Within r2SCAN, an O atom (bonded to 1 In, 2 Ga and 1 Zn; 3.84 Å from the defect) at an O vacancy holding two H (charge +2; as one H on metal and a hydroxyl; the missing O was bonded to 3 Zn; nearest metals Zn at 1.8 Å, Zn at 2.2 Å, Zn at 2.5 Å, Zn at 3.2 Å and In at 3.7 Å) in a-InGaZnO₄ (cooling rate 270 K/ps) (remark: not checked against measurements; a learned potential made the glass; without the cell's charged background, about 0.2 eV higher per unit of positive charge; with the core hole its sign may differ) is found to have an initial-state O 1s core-level shift (CLS) from the mean O binding energy in the defect-free film of 0.19 eV and an O 1s binding energy shift in the initial-state approximation, relative to the same atom without the defect of 0.05 eV.